{"formula": "CdHgSe2", "sg": "R3m", "xc": "DFT-PBEsol", "Debye temperature derived from elastic moduli [K]": 160.3}
{"formula": "Cd₄SSeTe₂", "sg": "P3m1, #156", "case": "ordered, space group P3m1, 30% unlike pairs", "xc": "SevenNet-l3i5 (machine-learned potential)", "Debye temperature derived from elastic moduli [K]": 161.0}
{"formula": "SnGeSi6", "sg": "R3m", "xc": "DFT-r2SCAN", "Debye temperature derived from elastic moduli [K]": 489.0}
{"formula": "L12 MnPd3", "sg": "Pm-3m", "xc": "DFT-PBE", "Debye temperature derived from elastic moduli [K]": 319.5}
{"formula": "wurtzite Si₀.₅Ge₀.₅", "xc": "DFT-PBE", "Debye temperature derived from elastic moduli [K]": 448.8}
{"formula": "Hg₃SeTe₂", "sg": "P3m1, #156", "xc": "PBEsol+D3", "remark": "doubtful", "Debye temperature derived from elastic moduli [K]": 124.0}
{"formula": "InAl₂Sb₃", "sg": "P3m1, #156", "xc": "DFT-PBE", "Debye temperature derived from elastic moduli [K]": 244.8}
{"formula": "In₇P₆As", "sg": "Cm, #8", "xc": "PET-MAD-S 1.6 (machine-learned potential)", "Debye temperature derived from elastic moduli [K]": 274.2}
{"formula": "ordered Ge₁.₅Si₁.₅N₄", "sg": "R3, #146", "xc": "DFT-PBE", "Debye temperature derived from elastic moduli [K]": 774.2}
{"formula": "MnSe", "sg": "P6₃/mmc, #194", "xc": "DFT (LDA)", "Debye temperature derived from elastic moduli [K]": 316.8, "measured": "MnSe (cubic, Fm-3m): Debye temperature = 360 K"}
{"formula": "Ru3Rh", "sg": "P-6m2", "xc": "DFT-PBEsol", "Debye temperature derived from elastic moduli [K]": 538.4}
{"formula": "Li2FeSiO4", "sg": "Amm2", "xc": "PET-OMat-S (machine-learned potential)", "Debye temperature derived from elastic moduli [K]": 646.0}
{"formula": "ZnCoTe₂", "sg": "Pmmm, #47", "xc": "MACE-MPA-0 (machine-learned potential)", "Debye temperature derived from elastic moduli [K]": 234.4}
{"formula": "AuInO₂", "sg": "R3̄m, #166", "xc": "DFT (LDA)", "Debye temperature derived from elastic moduli [K]": 249.4}
{"formula": "In3GaAlSb5", "sg": "Cm", "xc": "DFT-PBE", "remark": "doubtful", "Debye temperature derived from elastic moduli [K]": 205.7}
{"formula": "Ga₃P₂Sb", "sg": "P3m1, #156", "xc": "DFT-r2SCAN", "Debye temperature derived from elastic moduli [K]": 362.9}
{"formula": "Ga₂CS", "sg": "P3m1, #156", "xc": "DFT (LDA)", "Debye temperature derived from elastic moduli [K]": 466.1}
{"formula": "VMn₂Hf", "sg": "Fm3̄m, #225", "xc": "DFT-PBEsol", "Debye temperature derived from elastic moduli [K]": 376.4}
{"formula": "hexagonal diamond Si", "xc": "PW91", "Debye temperature derived from elastic moduli [K]": 628.5, "measured": "Si (phase not stated): Debye temperature = 645 K (listed as high-temperature value)"}
{"formula": "hcp Al", "xc": "DFT-PBE", "Debye temperature derived from elastic moduli [K]": 374.1, "measured": "Al (Fm-3m): Debye temperature = 420 K (approximate value)"}
{"formula": "MnS", "sg": "Fm-3m", "xc": "DFT-PBEsol", "remark": "not the ground state", "Debye temperature derived from elastic moduli [K]": 414.5, "measured": "Debye temperature = 299 K (NaCl type, 298 K, diffraction, X-ray Debye-Waller factors)"}
{"formula": "Ce₃HfO₈", "sg": "C2/m, #12", "xc": "DFT-PBEsol", "Debye temperature derived from elastic moduli [K]": 467.2}
{"formula": "SrFI", "sg": "P6₃/mmc, #194", "xc": "DFT-PBEsol", "Debye temperature derived from elastic moduli [K]": 239.0}
{"formula": "InAlAsSb", "sg": "Pmm2, #25", "xc": "PET-OMat-S (machine-learned potential)", "Debye temperature derived from elastic moduli [K]": 251.8}
{"formula": "NbB₂", "sg": "P6/mmm, #191", "case": "fixed VB₂ cell", "xc": "DFT-PBEsol", "Debye temperature derived from elastic moduli [K]": 1105}
{"formula": "ordered Ge₀.₂₅Si₀.₇₅", "sg": "P3m1, #156", "xc": "DFT (LDA)", "Debye temperature derived from elastic moduli [K]": 536.0}
{"formula": "MnFePtPd", "sg": "Pmmm, #47", "xc": "SevenNet-l3i5 (machine-learned potential)", "Debye temperature derived from elastic moduli [K]": 269.0}
{"formula": "WPbO₄", "sg": "Pnna, #52", "xc": "MACE-MPA-0 (machine-learned potential)", "Debye temperature derived from elastic moduli [K]": 253.3}
{"formula": "PbCdSSe", "sg": "R3m", "xc": "vdW-DF-C09", "Debye temperature derived from elastic moduli [K]": 210.2}
{"formula": "AgAl", "sg": "R3̄m, #166", "xc": "DFT (LDA)", "Debye temperature derived from elastic moduli [K]": 288.3}
{"formula": "TaN", "sg": "P63mc", "xc": "PET-OMat-S (machine-learned potential)", "Debye temperature derived from elastic moduli [K]": 131.8}
{"formula": "InAl₃As₃Sb", "sg": "Ima2, #46", "xc": "SevenNet-0 (machine-learned potential)", "Debye temperature derived from elastic moduli [K]": 259.3}